Calculated properties

formula, space group, theory, 450 nm reflectance [%], 550 nm reflectance [%], 633 nm reflectance [%], 650 nm reflectance [%]
La₄Cu₂Sn₅, "C2/m, #12", r2SCAN, 50, 54, 53, 53
Ca2Pt4Zn3In, P-4m2, r2SCAN, 55, 65, 68, 68